HISS run on 4H-SiC (P63mc), Mg on Si's site next to Ti on Si's site, on the hexagonal site of Si and the quasi-cubic site of Si, net spin 3 μB at charge +1 and 2 μB at charge 0 (remark: the spin is unsure; the pair isn't bound at some charges; such values missed their lab check) finished: energy released on relaxing charge state +1 from the equilibrium geometry of charge state 0 to its own = 0.39 eV, Huang–Rhys factor in charge state +1, starting from the geometry of charge state 0 = 6.1, energy of the effective phonon mode at charge +1, 1D configuration coordinate for the +1/0 transition = 57 meV, energy released on relaxing charge state 0 from the equilibrium geometry of charge state +1 to its own = 0.38 eV, Huang–Rhys factor in charge state 0, starting from the geometry of charge state +1 = 5.5, energy of the effective phonon mode at charge 0, 1D configuration coordinate for the +1/0 transition = 61 meV
DFT-r2SCAN run on alpha-Al2O3 (R-3c), interstitial Ag, net spin 0 μB at charge +1 and 1 μB at charge 0 (remark: the same atoms are lower as another defect; one charge is never the lowest (negative U); from an extrapolated curve; such values missed their lab check) finished: energy released on relaxing charge state 0 from the equilibrium geometry of charge state +1 to its own = 1.68 eV, Huang–Rhys factor in charge state 0, starting from the geometry of charge state +1 = 44